Simulation summary

We ran HSE06 on titanium at the silicon position adjacent to interstitial nitrogen in 4H-silicon carbide (space group P6₃mc, No. 186) (4H polytype, charge 0, spin 1/2, on the quasi-cubic site of Si, about Cs symmetry, nucleus: C with 1 N at 1.34 Å, 2 Si at 1.85 Å and 1 Ti at 2.05 Å, 1.34 Å from the atom with the most spin) and found that its ¹³C hyperfine tensor eigenvalue with the smallest absolute value is 16.0 MHz, its intermediate-magnitude principal value of the ¹³C hyperfine tensor is -30.8 MHz, its A(¹³C) principal value (largest in magnitude) is -33.4 MHz and its part of the ¹³C hyperfine constant a_iso due to core-electron spin polarization is -16.7 MHz. When the beryllium–vacancy pair in carbon (space group Fd3̄m, No. 227) (charge -2, spin 1, about C3v symmetry, nucleus: C with 4 C at 1.52 to 1.56 Å, 1.52 Å from the atom with the most spin, mean of 3 alike) is calculated with HSE06, the ¹³C hyperfine tensor eigenvalue with the smallest absolute value is -7.65 MHz, the intermediate-magnitude principal value of the ¹³C hyperfine tensor is -9.29 MHz, the A(¹³C) principal value (largest in magnitude) is -9.48 MHz and the part of the ¹³C hyperfine constant a_iso due to core-electron spin polarization is 1.09 MHz.